First-principles data

r²SCAN predicts that a Ga atom (bonded to 4 O; 3.34 Å from the defect) at an O vacancy holding one H (charge -1; as H on metal; the missing O was bonded to 2 In and 1 Zn; nearest metals In at 1.9 Å, In at 2.0 Å, In at 2.6 Å, Ga at 3.2 Å and Ga at 3.3 Å) in amorphous InGaZnO4 (cooled at 270 K/ps) (remark: not checked against measurements; a learned potential made the glass; metals trap two of the electrons, and in HSE06 such forms are almost never as stable as charge +1; includes a lasting rearrangement of the glass; without the cell's charged background, about 0.2 eV higher per unit of positive charge; with the core hole its sign may differ) has a Ga 1s XPS binding energy shift (initial-state approximation) referenced to the mean of all Ga sites in the defect-free film of 0.09 eV and an initial-state Ga 1s core-level binding energy shift relative to the same atom in the defect-free structure of 0.10 eV.